Computed values

According to r2SCAN+rVV10, the etch step *Al + *NH + HF(g) + H2O(g) → *Al-F + *NH-H + H2O(g) (HF splitting its H-F bond over Al and NH, with H2O as the proton's relay) on AlN(10-10), with one F on each top Al and one H on each top N (0.93 nm² cell) (remark: the saddle covers only a later part of the step) has a Al-F distance at the transition state (a bond that the reaction forms) of 1.85 Å, a O-H distance at the transition state (a bond that the reaction forms) of 0.97 Å, a N-H distance at the transition state (a bond that the reaction forms) of 1.20 Å, a scissile F–H bond length in the transition structure of 2.70 angstrom, a scissile O–H bond length in the transition structure of 1.38 angstrom and a TS imaginary frequency (lower bound) of 274 cm-1.
According to r2SCAN+rVV10//rev-vdW-DF2, cleavage of chlorine from surface-bound Al(C$_2$H$_5$)$_2$Cl, with Al(C$_2$H$_5$)$_2$ and Cl both staying adsorbed, on Ni$_2$Al$_3$(10-11) terminated by aluminum (remark: the same calculation in rev-vdW-DF2 missed its lab check) has an activation energy (E$_a$) relative to the adsorbed reactant state of 0.18 eV and a transition-state energy relative to the gas-phase reactant of -1.73 eV.
According to GGA-PBEsol, P21/c HfO$_2$ with N and H substituting for 1.56% and 1.56% of the anions respectively (no external stress, supercell composition Hf$_{32}$O$_{62}$NH) has a mean static relative permittivity at constant strain of 18.2, a minimum principal static dielectric constant (clamped, constant strain) of 15.2, a middle principal static relative permittivity at fixed strain of 18.9 and a largest principal low-frequency dielectric constant, clamped (fixed strain) of 20.4.
At the HSE06-D3(BJ)//r2SCAN+rVV10 level, the reaction O-H* + Ti(OiPr)4 → O-Ti(OiPr)3* + iPrOH (first ligand exchange) on chlorinated α-Al2O3(0001), with 5.1 terminal Cl and 5.1 bridging OH per nm² (1.37 nm² cell) (remark: not checked against measurements) shows a reaction energy from separated reactants to separated products of -0.37 eV, an energy change from the separated reactants to the separated products, at the energetically preferred site found of -0.52 eV, a ΔE$_{rxn}$ from the separated reactants to the adsorbed products, prior to desorption of -0.79 eV and a ΔE$_{des}$ of the gaseous product of 0.42 eV.
According to r²SCAN, a Ga atom (bonded to 4 O at 1.81 to 1.92 Å) in amorphous Ga-Zn oxide (Ga:Zn = 5:1) (defect-free, quenched sample 8) (remark: such values missed their lab check; a learned potential made the glass) has a C_Q(⁷¹Ga) of 15.3 MHz and a quadrupole asymmetry parameter η of 0.32.
According to PBE0-D3(BJ) on a saddle from the learned potential OrbMol-v2, the gas-phase oxidative addition CoCl2 + CH4 → CoH(CH3)Cl2 (remark: not checked against measurements; DFT didn't confirm this saddle) has a transition-state electronic energy relative to the separated reactants (quartet path) of 299.5 kJ/mol.
At the r2SCAN+rVV10 level, the reaction H(g) → H(surface) on diamond(111), with one H on each top C atom, after adsorbing 2.3 H per nm² (0.88 nm^2 surface supercell) (remark: this method missed its lab check on metals; a rebuilt layer, which a real surface needn't reach) shows an average reaction energy from zero to this coverage of -1.24 eV.
According to RPBE on r2SCAN geometries, vacancy-mediated migration of In in OsAl intermetallic (Pm-3m) (substitutional on the Os site, paired with V_Os) (remark: not checked against measurements) has an impurity–vacancy binding energy (positive if attractive) of 0.25 eV.
According to transition-state theory with Eckart tunneling on PW6B95-D3(BJ)//ωB97X-D3(BJ), the gas-phase ligand exchange TiCpCl3 + Al(CH3)3 → Ti(CH3)Cl3 + Al(CH3)2Cp (remark: not checked against measurements; a lower saddle may exist) has a log10 rate constant (cm3 molecule-1 s-1, 100 °C, high-P limit) of -36.6, a log10 rate constant (cm3 molecule-1 s-1, 200 °C, high-P limit) of -32.4, a log10 rate constant (cm3 molecule-1 s-1, 300 °C, high-P limit) of -29.6 and a log10 rate constant (cm3 molecule-1 s-1, 400 °C, high-P limit) of -27.6.
According to rev-vdW-DF2, CH$_2$OH(ads) on Mo(110) with an initial EtCp coverage of 2.3 per nm² (cell cross-section 1.75 nm^2) has a nearest surface Mo distance from adsorbate C of 2.24 angstrom, a nearest surface Mo distance from adsorbate H of 2.16 angstrom, a nearest surface Mo distance from adsorbate O of 2.29 angstrom, a longest C–H bond in the adsorbed species of 1.13 angstrom, an internal C-O bond length of the adsorbate of 1.50 angstrom and an internal O-H bond length of the adsorbate of 0.98 angstrom.
According to r²SCAN, P migration by the interstitial mechanism in BN (F-43m) (path: the lowest for long-range travel, charge +1) (remark: a rival form or path lies close; a doubtful electronic state; not checked against measurements) has a lowest eigenvalue of the saddle-point elastic dipole tensor relative to the orientation-averaged ground state (positive for lattice expansion) of -16.6 eV, a middle eigenvalue of ΔP = P$_{saddle}$ − ⟨P$_{ground}$ state⟩, with ⟨ ⟩ the average over orientations (positive for lattice expansion) of 8.2 eV and a maximum eigenvalue of the elastic dipole difference P$_{saddle}$ − ⟨P$_{gs}$⟩, with ⟨ ⟩ the average over orientations (positive = expansive) of 19.7 eV.
At the transition-state theory on RPBE//r2SCAN+rVV10 level, the etch step (*O)3Si(OCH3) + HF(g) → (*O)2SiF(OCH3) + *OH (HF breaking the Si-O back bond) on α-cristobalite SiO$_2$(101) with 4.9 OCH$_3$ per nm² (supercell cross-section 1.63 nm²) (remark: r2SCAN+rVV10 missed its lab check on barriers) shows a log10 of the rate of passage through the TS in s⁻¹ per free site from the gas-phase reactant at 1 Torr and 25 °C of -19.6, a log10 of the rate of passage through the TS in s⁻¹ per free site from the gas-phase reactant at 1 Torr and 250 °C of -10.3 and a log10 of the rate of passage through the TS in s⁻¹ per free site from the gas-phase reactant at 1 Torr and 600 °C of -5.2.
At the HISS level, C on O's site in HfZrO4 (Pc) (on the O site with 2 Hf + 2 Zr neighbours at a mean 2.19 Å, net spin 1 μB at charge -1 and 0 μB at charge -2) (remark: one charge is never the lowest (negative U); this method missed its lab check) shows a (−1/−2) thermodynamic transition level above the valence band edge of 3.63 eV and a (−1/−2) thermodynamic transition level below the conduction band edge of 2.86 eV.
At the HISS level, the (Be$_{\mathrm{Ga}}$ + V$_{\mathrm{Ga}}$) complex in gallium nitride (M$_{tot}$ = 1 μ_B at q = +1, M$_{tot}$ = 0 μ_B at q = 0, metastable state at q = 0) (remark: the same atoms are lower as another defect; such values missed their lab check) shows a vertical PL energy, conduction band electron captured by the defect at q = +1 of 1.10 eV, a vertical absorption energy for exciting an electron from the defect at charge 0 to the conduction band of 2.65 eV, a vertical emission energy for recombination of a valence band hole with the defect in charge state 0 of 1.41 eV and an optical ionization energy (vertical) for hole detrapping from charge +1 of 2.96 eV.
At the r2SCAN+rVV10 level, the band of the antisymmetric Si-N stretch of N bonded to three Si (mixed with the skeletal bend at Si bonded to four N and Si; one mode per cell) at the reacting site after the step N-H* + SiMe3(NMe2) → N-SiMe3* + HNMe2 on amorphous Si$_3$N$_4$ slab bearing 4.3 NH$_2$ and 4.3 NH per square nanometer of surface (supercell cross-section 1.2 nm²) (remark: one small patch, and a learned potential made the glass; the product may have lower forms) shows a mean length of the bonds involved in the stretch of 1.730 angstrom, a k$_∥$ (Cartesian, interatomic, along the bond) of 17.9 eV/Å² and an assigned motion's contribution to the vibrational band of 77 %.
At the HSE level, Mg on Ga's site with added H near the interface of Al2O3 on GaN(0001) (3.5 Å into the GaN from interface 1, the Ga face, (0001), of GaN against Al2O3) (remark: one site in one model; its depth differs with its charge; not checked against measurements) shows a H binding energy, E$_F$ at the valence band top of GaN, reference interstitial H 5.1 Å into GaN, positive when bound of 0.52 eV, an E$_{bind}$(H) w.r.t. H_i 5.1 Å into GaN, positive if bound, E$_F$ = E$_{midgap}$ of GaN of 1.42 eV and an E$_b$ (positive = bound) vs. H_i at 5.1 Å depth in GaN, E$_F$ = E$_{CBM}$ of GaN of 0.74 eV.